Calculations on oxygen-deficient ferroelectric o-phase Hf₀.₅Zr₀.₅O₂ (Pca2_1), uncompensated, O-site vacancy fraction 3.12% ((001) film at -2% biaxial strain, one quasi-random Hf16Zr16O62 cell, uniform polarization reversal with the polar and spacer layers swapping roles) with PBEsol (remark: the same calculation in r2SCAN+rVV10 missed its lab check; real films switch at far lower fields) yield an intrinsic switching field from the maximum slope of the energy path, forward of 14.9 MV/cm and an Ec,int from the path's maximum slope, backward direction of 11.2 MV/cm.

Calculations on Tm-substituted polar orthorhombic ZrO₂ with Tm on 6.25% of cation sites and 1.56% of the O sites vacant to compensate it (stress-free, one quasi-random Zr30Tm2O63 cell, uniform polarization reversal through the tetragonal structure) with r²SCAN+rVV10 (remark: this method missed its lab check; real films switch at far lower fields) yield an intrinsic switching field from the maximum slope of the energy path, forward of 7.6 MV/cm and an Ec,int from the path's maximum slope, backward direction of 6.2 MV/cm.

With r2SCAN, we obtain for Mg-substituted polar orthorhombic Hf₀.₅Zr₀.₅O₂ with Mg on 6.25% of cation sites and 3.12% of the O sites vacant to compensate it ((111) film at 0% biaxial strain, one quasi-random Hf15Zr15Mg2O62 cell, uniform polarization reversal through the tetragonal structure) (remark: the same calculation in r2SCAN+rVV10 missed its lab check; the tetragonal structure is distorted; real films switch at far lower fields) an intrinsic switching field from the maximum slope of the energy path, forward of 10.4 MV/cm and an Ec,int from the path's maximum slope, backward direction of 9.2 MV/cm.

Calculations on Sc-substituted polar orthorhombic Hf₀.₅Zr₀.₅O₂ with Sc on 12.5% of cation sites and 3.12% of the O sites vacant to compensate it ((001) film at -2% biaxial strain, one quasi-random Hf14Zr14Sc4O62 cell, uniform polarization reversal through the tetragonal structure) with LDA (remark: the same calculation in r2SCAN+rVV10 missed its lab check; the polar phase is strongly distorted; real films switch at far lower fields) yield an intrinsic switching field from the maximum slope of the energy path, forward of 9.7 MV/cm and an Ec,int from the path's maximum slope, backward direction of 7.8 MV/cm.

With LDA, we obtain for wurtzite ZnO with S on 4.17% of the anion sites (stress-free, Zn48O46S2 cell, uniform polarization reversal through the layered hexagonal structure) (remark: the same calculation in r2SCAN+rVV10 missed its lab check; real films switch at far lower fields) an intrinsic switching field from the maximum slope of the energy path, forward of 22.4 MV/cm and an Ec,int from the path's maximum slope, backward direction of 22.5 MV/cm.

With r2SCAN, we obtain for polar o-ZrO₂ co-doped on the cation sublattice with Y (6.25%) and Mo (3.12%) (stress-free, one quasi-random Zr29Y2MoO64 cell, uniform polarization reversal with oxygen crossing the cation planes, through Pbcm) (remark: the same calculation in r2SCAN+rVV10 missed its lab check; real films switch at far lower fields) an intrinsic switching field from the maximum slope of the energy path, forward of 14.7 MV/cm and an Ec,int from the path's maximum slope, backward direction of 14.6 MV/cm.

With r²SCAN+rVV10, we obtain for Sc-substituted polar orthorhombic HfO₂ with Sc on 6.25% of cation sites and 1.56% of the O sites vacant to compensate it ((001) film at 0% biaxial strain, one quasi-random Hf30Sc2O63 cell, uniform polarization reversal with oxygen crossing the cation planes, through Pbcm) (remark: this method missed its lab check; real films switch at far lower fields) an intrinsic switching field from the maximum slope of the energy path, forward of 18.6 MV/cm and an Ec,int from the path's maximum slope, backward direction of 18.4 MV/cm.

With PBEsol, we obtain for polar orthorhombic (Pca21) Hf0.5Zr0.5O2 with Be on 3.12% of the cation sites and compensating vacancies on 1.56% of the O sites ((001) film at 0% biaxial strain, one quasi-random Zr16Hf15BeO63 cell, uniform polarization reversal with oxygen crossing the cation planes, through Pbcm) (remark: the same calculation in r2SCAN+rVV10 missed its lab check; real films switch at far lower fields) an intrinsic switching field from the maximum slope of the energy path, forward of 15.3 MV/cm and an Ec,int from the path's maximum slope, backward direction of 15.3 MV/cm.

With r2SCAN, we obtain for the polar o-phase of ZrO₂ (Pca2₁) ((101) film at +3% biaxial strain, uniform polarization reversal with oxygen crossing the cation planes, through Pbcm) (remark: the same calculation in r2SCAN+rVV10 missed its lab check; real films switch at far lower fields) an intrinsic switching field from the maximum slope of the energy path, forward of 17.1 MV/cm and an Ec,int from the path's maximum slope, backward direction of 17.1 MV/cm.

With LDA, we obtain for wurtzite GaN alloyed with Ca and Ge at 4.17% and 4.17% of the cation sites, respectively (stress-free, one quasi-random Ga44Ca2Ge2N48 cell, uniform polarization reversal through the layered hexagonal structure) (remark: the same calculation in r2SCAN+rVV10 missed its lab check; real films switch at far lower fields) an intrinsic switching field from the maximum slope of the energy path, forward of 41.5 MV/cm and an Ec,int from the path's maximum slope, backward direction of 41.4 MV/cm.

Calculations on Sc-substituted polar orthorhombic ZrO₂ with Sc on 12.5% of cation sites and 3.12% of the O sites vacant to compensate it ((001) film at +2% biaxial strain, one quasi-random Zr28Sc4O62 cell, uniform polarization reversal with oxygen crossing the cation planes, through Pbcm) with r²SCAN+rVV10 (remark: this method missed its lab check; the polar phase is strongly distorted; real films switch at far lower fields) yield an intrinsic switching field from the maximum slope of the energy path, forward of 16.6 MV/cm and an Ec,int from the path's maximum slope, backward direction of 16.3 MV/cm.

With r2SCAN, we obtain for polar orthorhombic (Pca21) ZrO₂ with Ce on 12.5% of the cation sites ((001) film at +2% biaxial strain, one quasi-random Zr28Ce4O64 cell, uniform polarization reversal with the polar and spacer layers swapping roles) (remark: the same calculation in r2SCAN+rVV10 missed its lab check; real films switch at far lower fields) an intrinsic switching field from the maximum slope of the energy path, forward of 17.0 MV/cm and an Ec,int from the path's maximum slope, backward direction of 20.2 MV/cm.

With PBEsol, we obtain for wurtzite AlN alloyed with Zn and Hf at 16.7% and 16.7% of the cation sites, respectively ((0001) film at 0% biaxial strain, one quasi-random Al32Zn8Hf8N48 cell, uniform polarization reversal through the layered hexagonal structure) (remark: the same calculation in r2SCAN+rVV10 missed its lab check; real films switch at far lower fields) an intrinsic switching field from the maximum slope of the energy path, forward of 24.9 MV/cm and an Ec,int from the path's maximum slope, backward direction of 24.8 MV/cm.

Calculations on polar o-ZrO₂ co-doped on the cation sublattice with Y (9.38%) and V (9.38%) (stress-free, one quasi-random Zr26Y3V3O64 cell, uniform polarization reversal with the polar and spacer layers swapping roles) with PBEsol (remark: the same calculation in r2SCAN+rVV10 missed its lab check; the polar phase is strongly distorted; real films switch at far lower fields) yield an intrinsic switching field from the maximum slope of the energy path, forward of 4.1 MV/cm and an Ec,int from the path's maximum slope, backward direction of 4.7 MV/cm.

With r²SCAN+rVV10, we obtain for wurtzite GaN alloyed with Be and Sn at 12.5% and 12.5% of the cation sites, respectively (stress-free, one quasi-random Ga36Be6Sn6N48 cell, uniform polarization reversal through the layered hexagonal structure) (remark: this method missed its lab check; real films switch at far lower fields) an intrinsic switching field from the maximum slope of the energy path, forward of 32.7 MV/cm and an Ec,int from the path's maximum slope, backward direction of 32.9 MV/cm.

Calculations on wurtzite AlN alloyed with Ca and Sn at 8.33% and 8.33% of the cation sites, respectively (stress-free, one quasi-random Al40Ca4Sn4N48 cell, uniform polarization reversal through the layered hexagonal structure) with LDA (remark: the same calculation in r2SCAN+rVV10 missed its lab check; real films switch at far lower fields) yield an intrinsic switching field from the maximum slope of the energy path, forward of 25.3 MV/cm and an Ec,int from the path's maximum slope, backward direction of 24.3 MV/cm.

Calculations on wurtzite-type ZnS with calcium substituted on 25% of the cation sites (stress-free, one quasi-random Zn36Ca12S48 cell, uniform polarization reversal through the layered hexagonal structure) with r²SCAN+rVV10 (remark: this method missed its lab check; real films switch at far lower fields) yield an intrinsic switching field from the maximum slope of the energy path, forward of 23.8 MV/cm and an Ec,int from the path's maximum slope, backward direction of 21.2 MV/cm.

With PBEsol, we obtain for orthorhombic Pca2_1 ZrO₂:Ca (3.12% of cation sites) with compensating vacancies on 1.56% and additional uncompensated vacancies on 3.12% of the O sites (stress-free, one quasi-random Zr31CaO61 cell, uniform polarization reversal with the polar and spacer layers swapping roles) (remark: the same calculation in r2SCAN+rVV10 missed its lab check; an electronic state is unsure; real films switch at far lower fields) an intrinsic switching field from the maximum slope of the energy path, forward of 7.2 MV/cm and an Ec,int from the path's maximum slope, backward direction of 4.1 MV/cm.

With r²SCAN+rVV10, we obtain for La-substituted polar orthorhombic HfO₂ with La on 6.25% of cation sites and 1.56% of the O sites vacant to compensate it ((111) film at -1% biaxial strain, one quasi-random Hf30La2O63 cell, uniform polarization reversal through the tetragonal structure) (remark: this method missed its lab check; the tetragonal structure is distorted; real films switch at far lower fields) an intrinsic switching field from the maximum slope of the energy path, forward of 11.4 MV/cm and an Ec,int from the path's maximum slope, backward direction of 10.6 MV/cm.

Calculations on polar orthorhombic (Pca21) HfO2 with Mg on 3.12% of the cation sites, compensating vacancies on 1.56% of the O sites and uncompensated vacancies on 1.56% of the O sites (stress-free, one quasi-random Hf31MgO62 cell, uniform polarization reversal with oxygen crossing the cation planes, through Pbcm) with LDA (remark: the same calculation in r2SCAN+rVV10 missed its lab check; real films switch at far lower fields) yield an intrinsic switching field from the maximum slope of the energy path, forward of 17.7 MV/cm and an Ec,int from the path's maximum slope, backward direction of 17.8 MV/cm.

Calculations on polar o-ZrO₂ co-doped on the cation sublattice with Ge (6.25%) and Sn (6.25%) (stress-free, one quasi-random Zr28Ge2Sn2O64 cell, uniform polarization reversal through the tetragonal structure) with r2SCAN (remark: the same calculation in r2SCAN+rVV10 missed its lab check; real films switch at far lower fields) yield an intrinsic switching field from the maximum slope of the energy path, forward of 11.3 MV/cm and an Ec,int from the path's maximum slope, backward direction of 7.0 MV/cm.

Calculations on polar orthorhombic (Pca21) Hf₀.₇₅Zr₀.₂₅O₂ with Ge on 3.12% of the cation sites (stress-free, one quasi-random Hf23Zr8GeO64 cell, uniform polarization reversal with oxygen crossing the cation planes, through Pbcm) with PBEsol (remark: the same calculation in r2SCAN+rVV10 missed its lab check; real films switch at far lower fields) yield an intrinsic switching field from the maximum slope of the energy path, forward of 16.0 MV/cm and an Ec,int from the path's maximum slope, backward direction of 16.3 MV/cm.

With LDA, we obtain for In-substituted polar orthorhombic ZrO₂ with In on 6.25% of cation sites and 1.56% of the O sites vacant to compensate it ((001) film at 0% biaxial strain, one quasi-random Zr30In2O63 cell, uniform polarization reversal with the polar and spacer layers swapping roles) (remark: the same calculation in r2SCAN+rVV10 missed its lab check; real films switch at far lower fields) an intrinsic switching field from the maximum slope of the energy path, forward of 7.9 MV/cm and an Ec,int from the path's maximum slope, backward direction of 7.3 MV/cm.

Calculations on polar orthorhombic (Pca21) HfO2 with N on 3.12% of the anion sites and compensating vacancies on 1.56% of the O sites ((111) film at 0% biaxial strain, Hf32O61N2 cell, uniform polarization reversal through the tetragonal structure) with LDA (remark: the same calculation in r2SCAN+rVV10 missed its lab check; real films switch at far lower fields) yield an intrinsic switching field from the maximum slope of the energy path, forward of 16.4 MV/cm and an Ec,int from the path's maximum slope, backward direction of 13.2 MV/cm.

With LDA, we obtain for wurtzite AlN in which Si replaces 4.17% of the cations and C replaces 4.17% of the anions (stress-free, one quasi-random Al46Si2C2N46 cell, uniform polarization reversal through the layered hexagonal structure) (remark: the same calculation in r2SCAN+rVV10 missed its lab check; real films switch at far lower fields) an intrinsic switching field from the maximum slope of the energy path, forward of 28.3 MV/cm and an Ec,int from the path's maximum slope, backward direction of 28.7 MV/cm.

Calculations on ZrO₂:(Y,Cl) in the polar Pca2₁ phase, 3.12% cation-site Y and 1.56% anion-site Cl (stress-free, one quasi-random Zr31YO63Cl cell, uniform polarization reversal with oxygen crossing the cation planes, through Pbcm) with r2SCAN (remark: the same calculation in r2SCAN+rVV10 missed its lab check; real films switch at far lower fields) yield an intrinsic switching field from the maximum slope of the energy path, forward of 14.2 MV/cm and an Ec,int from the path's maximum slope, backward direction of 13.6 MV/cm.

With r2SCAN, we obtain for wurtzite AlN alloyed with Ca and Hf at 16.7% and 16.7% of the cation sites, respectively ((0001) film at -2% biaxial strain, one quasi-random Al32Ca8Hf8N48 cell, uniform polarization reversal through the layered hexagonal structure) (remark: the same calculation in r2SCAN+rVV10 missed its lab check; real films switch at far lower fields) an intrinsic switching field from the maximum slope of the energy path, forward of 37.5 MV/cm and an Ec,int from the path's maximum slope, backward direction of 37.7 MV/cm.

Calculations on polar orthorhombic (Pca21) ZrO2 with Lu on 6.25% of the cation sites and compensating vacancies on 1.56% of the O sites ((111) film at +2% biaxial strain, one quasi-random Zr30Lu2O63 cell, uniform polarization reversal through the tetragonal structure) with LDA (remark: the same calculation in r2SCAN+rVV10 missed its lab check; the tetragonal structure is distorted; real films switch at far lower fields) yield an intrinsic switching field from the maximum slope of the energy path, forward of 6.1 MV/cm and an Ec,int from the path's maximum slope, backward direction of 5.8 MV/cm.

With PBEsol, we obtain for In-substituted polar orthorhombic HfO₂ with In on 6.25% of cation sites and 1.56% of the O sites vacant to compensate it ((001) film at 0% biaxial strain, one quasi-random Hf30In2O63 cell, uniform polarization reversal with oxygen crossing the cation planes, through Pbcm) (remark: the same calculation in r2SCAN+rVV10 missed its lab check; real films switch at far lower fields) an intrinsic switching field from the maximum slope of the energy path, forward of 20.8 MV/cm and an Ec,int from the path's maximum slope, backward direction of 18.5 MV/cm.

Calculations on polar o-ZrO₂ co-doped on the cation sublattice with Mg (3.12%) and Nb (6.25%) (stress-free, one quasi-random Zr29Nb2MgO64 cell, uniform polarization reversal with oxygen crossing the cation planes, through Pbcm) with r²SCAN+rVV10 (remark: this method missed its lab check; real films switch at far lower fields) yield an intrinsic switching field from the maximum slope of the energy path, forward of 13.2 MV/cm and an Ec,int from the path's maximum slope, backward direction of 13.3 MV/cm.

With PBEsol, we obtain for polar o-ZrO₂ co-doped on the cation sublattice with Ca (6.25%) and Nb (12.5%) (stress-free, one quasi-random Zr26Nb4Ca2O64 cell, uniform polarization reversal with oxygen crossing the cation planes, through Pbcm) (remark: the same calculation in r2SCAN+rVV10 missed its lab check; real films switch at far lower fields) an intrinsic switching field from the maximum slope of the energy path, forward of 14.4 MV/cm and an Ec,int from the path's maximum slope, backward direction of 17.8 MV/cm.

Calculations on wurtzite Al₀.₇₅Sc₀.₂₅N alloyed with Mg and Zr at 8.33% and 8.33% of the cation sites, respectively (stress-free, one quasi-random Al28Sc12Zr4Mg4N48 cell, uniform polarization reversal through the layered hexagonal structure) with r2SCAN (remark: the same calculation in r2SCAN+rVV10 missed its lab check; real films switch at far lower fields) yield an intrinsic switching field from the maximum slope of the energy path, forward of 10.3 MV/cm and an Ec,int from the path's maximum slope, backward direction of 9.3 MV/cm.